cubic Cs2 Ga1 H6 Na1 (Fm-3m, #225) was studied in LDA, where its lowest q = 0 optical phonon frequency ν_opt (minus sign if imaginary) equals 85.32 cm-1, its average high-frequency dielectric constant equals 4.506, its isotropically averaged refractive index n(λ → ∞) equals 2.123 and its birefringence Δn (ne − no) equals 0.000.

Within PBEsol, orthorhombic Ir3 Zn1 (Cmmm, #65) is found to have a lowest q = 0 optical phonon frequency ν_opt (minus sign if imaginary) of 54.54 cm-1, an electron-phonon coupling parameter of 0.586 and an electronic MFP λe (T = 300 K) of 4.548 nm.